DFT results

PET-MAD, on structures that it relaxed and DFT didn't predicts that a (001)-oriented surface of scandium cobalt germanide (Sc₂CoGe₆) in Cmce (remark: on (001), next to Ge) has a machine-learned force field (MLFF) energy of side-by-side CH₄ dissociation products at MLFF-optimized geometries of 0.13 eV.